the elementary step cyclo[CCCHCHCHCH]* + O* -> cyclo[CCCCHCHCH]* + OH* on the Mo(321) surface was studied in rev-vdW-DF2 (remark: not checked against measurements), where its energy change of the surface reaction, each species adsorbed on its own equals 0.69 eV.
Within optB88-vdW//rev-vdW-DF2, the reaction Ru(Me-amd)(CO)2* → Ru(CO)2* + Me-amd* on Ru(0001) (Me-amd: N,N'-dimethylacetamidinate) (remark: this method puts whole depositions too far uphill) is found to have an energy change of the surface reaction, each species adsorbed on its own of 0.16 eV.